CsCdBiBr₆ in P312; r²SCAN+D3(BJ) (remark: doubtful); effective mass of electrons 1.21 m_e
Pb₄SnSe₂Te₃ in R3m, -4.5% biaxial strain in the (0001) plane, other dimensions held; DFT (r2SCAN); mean distance to the closest neighbouring atom 3.061 Å; smallest first-neighbour distance of tin 3.076 Å; d_max from Sn to its first coordination shell 3.082 Å